Simulation summary

At the rev-vdW-DF2 level, monoclinic Ga2In2Te3Se3 (Cm, no. 8) (on the lattice of In2Ga2Te3S3) (remark: doubtful: the gap is so narrow that the bands may be inverted) shows a mean electron mass of 0.08 electron masses.
At the DFT-HSE06 level, monoclinic V2OH2F2 (C2/c, no. 15) (+2.4% shear strain between [010] and [001]) (remark: doubtful) shows a mean electron mass of 2.85 electron masses.
According to DFT-PBEsol, trigonal Al8P4As3Sb (P3m1, no. 156) (remark: doubtful: the gap is so narrow that the bands may be inverted) has a mean electron mass of 0.38 electron masses.
At the rSCAN level, monoclinic BiBa2Sb3S8 (Cm, no. 8) shows a mean electron mass of 0.30 electron masses.
At the DFT-PBEsol level, La3Li3Bi4 (I-43d) shows a mean electron mass of 0.39 electron masses.
At the BEEF-vdW level, triclinic Cu2BeSiTeSe3 (P1, no. 1) shows a mean electron mass of 0.28 electron masses.
At the rSCAN level, Cs4RbAuO2S (P4/mmm) shows a mean electron mass of 0.89 electron masses.
According to rev-vdW-DF2, monoclinic sulphur dioxide (Cc, no. 9) has a mean electron mass of 3.07 electron masses.
According to revTPSS, ZnPbSn2O6 (R3) has a mean electron mass of 0.44 electron masses.
At the DFT-r2SCAN level, tetragonal Cu2BaO2 (I4_1/amd, no. 141) (on the lattice of SrCu2O2) (remark: doubtful) shows a mean electron mass of 0.34 electron masses.
At the mBJ level, KCa2BiO5 (Immm) shows a mean electron mass of 0.92 electron masses.
At the DFT-PBEsol level, orthorhombic Zn3Mg2S2Se3 (Imm2, no. 44) (+2% biaxial strain in the (010) plane, other dimensions held) shows a mean electron mass of 0.15 electron masses.